| crystal | symmetry | system | theory | remark | isotropic ⁶⁷Zn hyperfine coupling a [MHz] | axial ⁶⁷Zn hyperfine coupling b (A∥ = a + 2b) [MHz] |
|---|---|---|---|---|---|---|
| wurtzite OZn | P63mc | N_O-N_O pair, charge -1, spin 1/2, about Cs symmetry, nucleus: Zn with 2 N at 1.95 to 1.96 Å and 2 O at 2.01 Å, 1.95 Å from the atom with the most spin | hybrid DFT (HSE06) | the isotropic part lacks core polarization | -102 | 10.5 |